Relaxed structures from a DFT study of the gas-phase protolysis Pt(MeCp)(CH3)(NH2)2 + NH3 → Pt(MeCp)(NH2)3 + CH4

They can include metastable forms and fragments. Learned potentials proposed many of the starting structures.

A free molecule (6 C, 13 H, 3 N and 1 Pt atoms, singlet), relaxed in ωB97X-D3(BJ):
23
pbc="F F F"
Pt -0.652 0.019 -0.015
C 2.574 0.537 -0.567
H 3.25 -0.097 -1.16
H 3.176 1.172 0.097
H 2 1.187 -1.253
C 1.61 -0.296 0.217
C 1.047 0.03 1.481
H 1.316 0.895 2.086
C 0.113 -1.015 1.851
H -0.463 -1.063 2.773
C 0.087 -1.961 0.803
H -0.553 -2.841 0.752
C 0.969 -1.501 -0.239
H 1.195 -2.025 -1.167
N -2.258 -0.724 -0.977
H -1.99 -0.893 -1.945
H -2.915 0.054 -1.028
N -2.011 1.346 0.708
H -2.687 0.803 1.24
H -1.535 1.923 1.398
N -0.412 1.375 -1.473
H -0.773 0.969 -2.335
H -1.086 2.106 -1.247

A free molecule (6 C, 13 H, 3 N and 1 Pt atoms, triplet), relaxed in ωB97X-D3(BJ):
23
pbc="F F F"
Pt -0.16 1.003 0.868
C 1.769 -2.022 -1.092
H 2.513 -1.644 -1.813
H 2.213 -1.916 -0.087
H 1.603 -3.091 -1.286
C 0.498 -1.245 -1.173
C 0.417 0.216 -1.133
H 1.248 0.857 -1.43
C -0.958 0.567 -1.151
H -1.372 1.523 -1.476
C -1.714 -0.684 -1.211
H -2.803 -0.753 -1.213
C -0.815 -1.751 -1.228
H -1.078 -2.811 -1.231
N 0.286 2.778 0.245
H 0.589 3.505 0.875
H 0.383 3.055 -0.722
N 0.006 1.676 2.737
H -0.659 1.224 3.356
H -0.199 2.668 2.789
N -0.544 -0.719 1.636
H -0.456 -0.883 2.629
H -0.766 -1.552 1.11
